DFT results

crystal; space group; system; method; remark; result
zinc-blende InP; F-43m; interstitial P; r²SCAN+rVV10 with HSE06 band edges; -; "(3+/2+) thermodynamic transition level above the valence band edge 0.06 eV; (3+/2+) thermodynamic transition level below the conduction band edge 1.36 eV; (2+/+) thermodynamic transition level above the valence band edge 0.23 eV; (2+/+) thermodynamic transition level below the conduction band edge 1.19 eV; (+/0) thermodynamic transition level above the valence band edge 0.71 eV; (+/0) thermodynamic transition level below the conduction band edge 0.71 eV"
Sc2Te3; Fddd; interstitial Sc; r²SCAN+rVV10 with HSE06 band edges; further charges may be stable; "(3+/2+) thermodynamic transition level above the valence band edge 0.51 eV; (3+/2+) thermodynamic transition level below the conduction band edge 0.09 eV; (2+/+) thermodynamic transition level above the valence band edge 0.56 eV; (2+/+) thermodynamic transition level below the conduction band edge 0.04 eV; (+/0) thermodynamic transition level above the valence band edge 0.59 eV; (+/0) thermodynamic transition level below the conduction band edge 0.01 eV"
Cd3TeS2; Fdd2; N on Te's site; r²SCAN+rVV10 with HSE06 band edges; further charges may be stable; "(0/-) thermodynamic transition level above the valence band edge 0.21 eV; (0/-) thermodynamic transition level below the conduction band edge 1.47 eV"
O5 Sn2 Zn1; Cmcm; antimony-for-tin substitution; r²SCAN with HSE06 band edges; -; "(+/0) thermodynamic transition level above the valence band edge 2.72 eV; (+/0) thermodynamic transition level below the conduction band edge 0.02 eV"
N2 Si1; Pa-3; interstitial hydrogen; hybrid DFT (HSE06); -; "(+/-) thermodynamic transition level above the valence band edge 2.55 eV; (+/-) thermodynamic transition level below the conduction band edge 4.18 eV"
Fr2 O12 W3 Zr1; C2; interstitial oxygen; r²SCAN with HSE06 band edges; -; "(3+/2+) thermodynamic transition level above the valence band edge 1.01 eV; (3+/2+) thermodynamic transition level below the conduction band edge 3.37 eV; (2+/+) thermodynamic transition level above the valence band edge 1.44 eV; (2+/+) thermodynamic transition level below the conduction band edge 2.95 eV; (+/0) thermodynamic transition level above the valence band edge 1.58 eV; (+/0) thermodynamic transition level below the conduction band edge 2.80 eV"
F5 Hf1 Rb1; Cmce; fluorine vacancy, site 16g at 0.14 0.21 0.29; DD-RSH-CAM; -; "(+/0) thermodynamic transition level above the valence band edge 10.70 eV; (+/0) thermodynamic transition level below the conduction band edge 2.50 eV; (0/-) thermodynamic transition level above the valence band edge 10.98 eV; (0/-) thermodynamic transition level below the conduction band edge 2.21 eV"
2H-WS2; P63/mmc; C on S's site; hybrid DFT (HSE06); -; "(0/-) thermodynamic transition level above the valence band edge 0.53 eV; (0/-) thermodynamic transition level below the conduction band edge 0.98 eV; (-/2-) thermodynamic transition level above the valence band edge 1.42 eV; (-/2-) thermodynamic transition level below the conduction band edge 0.08 eV"
N2 W1; Fd-3m; tantalum-for-tungsten substitution; r²SCAN with HSE06 band edges; -; "(0/-) thermodynamic transition level above the valence band edge 0.40 eV; (0/-) thermodynamic transition level below the conduction band edge 0.97 eV"
Br7 Nb3 S1; P3m1; niobium vacancy; hybrid DFT (HSE06); further charges may be stable; "(0/-) thermodynamic transition level above the valence band edge 0.75 eV; (0/-) thermodynamic transition level below the conduction band edge 0.85 eV"
KTaS5; P21/c; Ta vacancy, site 4e at 0.04 0.07 0.74; r²SCAN with HSE06 band edges; further charges may be stable; "(+/0) thermodynamic transition level above the valence band edge 0.64 eV; (+/0) thermodynamic transition level below the conduction band edge 1.78 eV; (0/-) thermodynamic transition level above the valence band edge 2.18 eV; (0/-) thermodynamic transition level below the conduction band edge 0.25 eV"
Ag1 Ga1 Ge1 S4; I-4; aluminum-for-germanium substitution; r²SCAN with HSE06 band edges; further charges may be stable; "(0/-) thermodynamic transition level above the valence band edge 0.61 eV; (0/-) thermodynamic transition level below the conduction band edge 2.46 eV"